Pd<sub>2</sub>Au<sub>10</sub>Sn<sub>3</sub> in Cm by r²SCAN => density 15.49 g/cc, energy relative to the most stable decomposition products 60 meV/atom, cohesive energy of the solid 3.54 eV atom⁻¹, electronic DOS g(E<sub>F</sub>) 0.26 per eV per atom
CaLaRu<sub>2</sub>Ge<sub>2</sub> in Pmma by r²SCAN => density 6.78 g/cc, energy relative to the most stable decomposition products 10 meV/atom, cohesive energy of the solid 5.06 eV atom⁻¹, electronic DOS g(E<sub>F</sub>) 0.56 per eV per atom
Ba<sub>3</sub>Ni<sub>2</sub>Cr(P<sub>2</sub>O<sub>7</sub>)<sub>3</sub> in P-1 by r²SCAN+U => density 4.24 g/cc, energy relative to the most stable decomposition products 15 meV/atom
NaBa<sub>3</sub>SiS<sub>3</sub> in I-43m by r²SCAN => density 3.72 g/cc, cohesive energy of the solid 4.37 eV atom⁻¹
Rb2CuAs in Cmcm by r²SCAN+rVV10 => density 4.25 g/cc, energy relative to the most stable decomposition products -25 meV/atom, cohesive energy of the solid 2.63 eV atom⁻¹
BiCu<sub>2</sub>AsS<sub>4</sub> in Pmn2<sub>1</sub> by r²SCAN+D4 => density 5.54 g/cc, energy relative to the most stable decomposition products 68 meV/atom
TcSb in P2<sub>1</sub>3 by r²SCAN => density 10.10 g/cc, energy relative to the most stable decomposition products 191 meV/atom, cohesive energy of the solid 4.28 eV atom⁻¹
Mo<sub>2</sub>NiB<sub>4</sub> in Immm by r²SCAN => density 7.51 g/cc, energy relative to the most stable decomposition products 257 meV/atom, cohesive energy of the solid 5.98 eV atom⁻¹, electronic DOS g(E<sub>F</sub>) 0.47 per eV per atom
KAu<sub>3</sub>Te<sub>4</sub> in Pm-3n by r²SCAN => density 7.87 g/cc, energy relative to the most stable decomposition products 178 meV/atom, cohesive energy of the solid 2.71 eV atom⁻¹, electronic DOS g(E<sub>F</sub>) 0.39 per eV per atom
Ra2OsO6 in Fm-3m by r²SCAN => density 8.27 g/cc, energy relative to the most stable decomposition products -83 meV/atom, cohesive energy of the solid 5.16 eV atom⁻¹
K<sub>2</sub>TiAs<sub>2</sub> in Ibam by r²SCAN => density 2.92 g/cc, energy relative to the most stable decomposition products -57 meV/atom, cohesive energy of the solid 3.25 eV atom⁻¹
Mn2B in Cmcm by r²SCAN => density 6.63 g/cc, energy relative to the most stable decomposition products 37 meV/atom, cohesive energy of the solid 4.49 eV atom⁻¹, electronic DOS g(E<sub>F</sub>) 0.49 per eV per atom; vs measured: Mn2B (CuAl2 type, I4/mcm): density = 7.2 g/cm³ (directly measured, not X-ray, direct density measurement)
NaMgSF in Pnma by r²SCAN => density 2.35 g/cc, energy relative to the most stable decomposition products 76 meV/atom, cohesive energy of the solid 3.93 eV atom⁻¹
Ca<sub>3</sub>Gd<sub>10</sub>Zr<sub>3</sub>S<sub>24</sub> in P2/m by r²SCAN => density 4.44 g/cc, energy relative to the most stable decomposition products 142 meV/atom, cohesive energy of the solid 5.48 eV atom⁻¹
SmCoGe2 in Immm by r²SCAN => density 8.22 g/cc, energy relative to the most stable decomposition products 47 meV/atom, electronic DOS g(E<sub>F</sub>) 0.39 per eV per atom
UZr3C4 in Cmmm by r²SCAN => density 8.50 g/cc, energy relative to the most stable decomposition products 17 meV/atom, cohesive energy of the solid 7.44 eV atom⁻¹, electronic DOS g(E<sub>F</sub>) 0.43 per eV per atom
K<sub>2</sub>MgNiCu<sub>3</sub>F<sub>2</sub> in P4/nmm by r²SCAN => density 4.57 g/cc, cohesive energy of the solid 3.63 eV atom⁻¹, electronic DOS g(E<sub>F</sub>) 0.262 per eV per atom
HfTiTaC₂N in P6₃mc, No. 186 by r²SCAN => density 11.21 g/cc, cohesive energy of the solid 7.76 eV atom⁻¹, electronic DOS g(E<sub>F</sub>) 0.09 per eV per atom
Lu<sub>2</sub>Te<sub>3</sub> in Fddd by r²SCAN => density 7.31 g/cc, cohesive energy of the solid 4.65 eV atom⁻¹; vs measured: density = 7.8 g/cm³
Sr<sub>16</sub>LaHf<sub>15</sub>O<sub>47</sub>F in P1 by r²SCAN0 => density 7.53 g/cc, energy relative to the most stable decomposition products 31 meV/atom
K2BaGa4Si8Te24 in P422 by r²SCAN+rVV10 => density 4.52 g/cc, energy relative to the most stable decomposition products 25 meV/atom, cohesive energy of the solid 3.31 eV atom⁻¹
Sr<sub>5</sub>GdYAl(BO<sub>3</sub>)<sub>6</sub> in P1 by r²SCAN => density 4.57 g/cc, energy relative to the most stable decomposition products 63 meV/atom, cohesive energy of the solid 6.50 eV atom⁻¹
BiAlO4 in Cmmm by r²SCAN+rVV10 => density 7.49 g/cc, energy relative to the most stable decomposition products 89 meV/atom, cohesive energy of the solid 4.86 eV atom⁻¹
kagome FeGe by r²SCAN => density 7.27 g/cc, energy relative to the most stable decomposition products 58 meV/atom, cohesive energy of the solid 4.26 eV atom⁻¹, electronic DOS g(E<sub>F</sub>) 0.64 per eV per atom
Ni<sub>2</sub>Si<sub>4</sub>O<sub>11</sub> in P1 by r²SCAN+U => density 3.01 g/cc, energy relative to the most stable decomposition products 128 meV/atom
Ca3N2 in Ia-3 by r²SCAN => density 2.66 g/cc, energy relative to the most stable decomposition products -63 meV/atom, cohesive energy of the solid 4.12 eV atom⁻¹; vs measured: density = 2.67 g/cm³ (cubic, 298 K)
YCoSi in Pnma by r²SCAN => density 5.80 g/cc, energy relative to the most stable decomposition products 51 meV/atom, cohesive energy of the solid 5.17 eV atom⁻¹, electronic DOS g(E<sub>F</sub>) 0.70 per eV per atom
LaHgSn2P2 in P-3m1 by r²SCAN => density 6.63 g/cc, energy relative to the most stable decomposition products 158 meV/atom, cohesive energy of the solid 3.43 eV atom⁻¹, electronic DOS g(E<sub>F</sub>) 0.50 per eV per atom
Lu<sub>5</sub>GaTe<sub>4</sub> in C2/m by r²SCAN+rVV10 => density 9.07 g/cc, energy relative to the most stable decomposition products 5 meV/atom, cohesive energy of the solid 4.85 eV atom⁻¹, electronic DOS g(E<sub>F</sub>) 0.31 per eV per atom
Nb<sub>8</sub>O<sub>9</sub>N<sub>7</sub> in Pmm2 by r²SCAN => density 5.25 g/cc, energy relative to the most stable decomposition products 70 meV/atom, cohesive energy of the solid 6.63 eV atom⁻¹, electronic DOS g(E<sub>F</sub>) 0.11 per eV per atom
ZrGa<sub>2</sub>Al in P4/mmm by r²SCAN => density 6.29 g/cc, cohesive energy of the solid 4.22 eV atom⁻¹, electronic DOS g(E<sub>F</sub>) 0.402 per eV per atom
Cu<sub>4</sub>Al<sub>3</sub>Te<sub>7</sub> in Imm2 by r²SCAN => density 5.39 g/cc, energy relative to the most stable decomposition products 5 meV/atom, cohesive energy of the solid 3.39 eV atom⁻¹, electronic DOS g(E<sub>F</sub>) 0.29 per eV per atom